| Crystal | Theory | Remark | Dissociation energy at 0 K [eV] |
|---|---|---|---|
| gas-phase dissociation BBr3(OMe2) → BBr3 + Me2O | PBE0-D3(BJ)//ωB97X-D3(BJ) | not checked against measurements | 0.53 |